compound & space group & system & method & mean electronic relative permittivity & long-wavelength refractive index (mean over directions) \\
\hline
inverse spinel Mg2SnO4 & Imma & - & AM05 & 3.407 & 1.846 \\
Ba$_3$Sr$_4$O$_7$ & Immm, no. 71 & -3.6% uniaxial strain along [001], other dimensions held & PBEsol & 4.108 & 2.027 \\
BeCu2Br2Cl2 & Fmm2 & - & r2SCAN+D4 & 3.733 & 1.932 \\
Cs2KInCl4 & P2/m & - & r2SCAN & 2.762 & 1.662 \\